Task: estimate the DFT (r2SCAN) result for a Fe_Mo center (next to 8 Mo) in WMo₃ (space group Fm-3m) (1 out of 24) (remark: doubtful: the k-mesh, or the interpolation on it, may be too coarse).
Answer: volume change per atom -0.546 %

Task: estimate the DFT (LDA) result for the (100) surface of Ti₂BN (space group Cmcm) (t_film = 6.2 Å).
Answer: electron work function 3.86 eV

Q: What does DFT (r2SCAN) give for the (010) surface of ScSbTe₃ (space group Pnma) (t_film = 4.2 Å)?
A: The average nearest-neighbor distance is 2.770 Å, the film thickness (nucleus to nucleus) is 4.457 Å and the shortest interatomic contact is 2.727 Å.

Task: estimate the hybrid DFT (HSE06) result for the (100) surface of Ga₂STe₂ (space group Imm2) (t_film = 6.2 Å).
Answer: ionisation energy 6.05 eV

Task: estimate the DFT (r2SCAN) result for an In_As⁰ center (site 2 of 4) in InGa₃As₄ (space group P3m1) (pure-element reservoirs, 32-atom supercell) (remark: doubtful).
Answer: formation enthalpy 2.05 eV

Q: What does rMS-RPBEl give for the (100) surface of In₂GaAs₃ (space group Cmc2₁) (t_film = 12.3 Å)?
A: The ionisation energy is 4.85 eV.

Task: estimate the PET-OMAD-S (machine-learned potential) result for W₃IrPtAl₃ (space group P3).
Answer: GH 85.08 GPa, VRH-averaged elastic modulus E 226.6 GPa, elastic stiffness constant C11 342.3 GPa, elastic stiffness constant C12 160.5 GPa, elastic stiffness constant C13 185.7 GPa and elastic stiffness constant C33 279.1 GPa

Q: What does PET-MAD-S 1.6+D3(BJ) (machine-learned potential) give for the (10-11) surface of RaSb₂O₆ (space group P-31m) (t_film = 11.0 Å)?
A: The surface formation energy is 1.00 J/m².

Task: estimate the DFT (r2SCAN) result for a V_Ti⁰ center (site 1 of 2) in Ti₄InSnC₂ (space group P-6m2) (calculated in a cell of 32 atoms).
Answer: average outward displacement of the defect's nearest neighbors 0.097 Å and largest host-atom relaxation distance 0.097 Å

Task: estimate the DFT-PBEsol result for Co₂Pd (space group I4/mmm).
Answer: a-axis lattice constant 2.607 Å and c-axis length 10.51 Å

Task: estimate the DFT-PBEsol result for a neutral Li interstitial in Na2Te3Mo3O16 (space group C2) (24-atom cell).
Answer: net magnetic moment of the simulation cell (spin only) 1 μ_B

Task: estimate the hybrid DFT (HSE06) result for a V_Ti⁰ center (next to 3 C and 3 N) in HfTi₃C₂N₂ (space group R-3m) (pure-element reservoirs, 32-atom supercell) (remark: doubtful: it includes the strain energy of another functional's geometry).
Answer: formation enthalpy 6.23 eV

Task: estimate the DFT-PBEsol result for Fe₆PdNi₅ (space group Cmmm).
Answer: bulk modulus K 209 GPa

Q: What does DFT-PBEsol give for a Ti_Ca center in Ca₂MgAg₄Al₃ (space group P-4m2) (x_Ti = 25%) (remark: doubtful: the result may have an error that comes from the set-up or the analysis)?
A: The average distance from the dopant site to its 16 nearest neighbors is 3.254 Å.

Q: What does hybrid DFT (HSE06) give for a V_Te⁰ center (site 3 of 6) in Cd₄Hg₃SeTe₆ (space group P1) (calculated in a cell of 28 atoms)?
A: The calculated largest gap near EF is 1.288 eV and the calculated energy gap between occupied and unoccupied states is 1.288 eV.

Task: estimate the DFT-PBEsol result for the (101) surface of CaY₂O₂ (space group I4/mmm) (t_film = 11.3 Å).
Answer: surface formation energy 0.79 J/m²

Q: What does DFT-PBEsol give for the (11-20) surface of CoNi (space group P-6m2) (t_film = 7.4 Å)?
A: The total magnetic moment per atom is 1.23 μ_B/atom.

Task: estimate the SevenNet-0 (machine-learned potential) result for the (100) surface of V₈Mo (space group I4/mmm) (t_film = 8.9 Å).
Answer: surface formation energy 3.00 J/m²

Q: What does DFT (r2SCAN) give for a Hᵢ⁰ center in PtNi₃Zn₄ (space group Pmmm) (pure-element reservoirs, 32-atom supercell)?
A: The formation enthalpy is 0.49 eV.

Q: What does DFT (r2SCAN) give for the (100) surface of Fe5Sn (space group C2/m) (14.3 Å film)?
A: The surface formation energy is 2.17 J/m².

Task: estimate the HISS result for the (101) surface of Rh₄Pt₅Zn (space group P4/mmm) (t_film = 10.8 Å) (remark: doubtful: it includes the strain energy of another functional's geometry).
Answer: surface formation energy 2.17 J/m²

Task: estimate the DFT-PBEsol result for BaLaSb (space group I4/mmm) (remark: doubtful: it relaxed to a cell whose proportions differ from the given one's by over 8%).
Answer: bulk modulus K 35 GPa

Task: estimate the DFT-PBEsol result for a V_Sb⁰ center (4-fold site) in Sr₂Pd₄SnSb₃ (space group P-4m2) (calculated in a cell of 30 atoms).
Answer: density of electronic states g(E) within roughly 0.4 eV on either side of the Fermi level 0.507 states/eV per atom

Q: What does DFT-PBEsol give for a Fe_Mg center in MgSc₃S (space group Pm-3m) (1 out of 8)?
A: The a-axis lattice constant is 4.794 Å, the average distance from the dopant site to its 12 nearest neighbors is 3.178 Å and the volume change per atom is -2.014 %.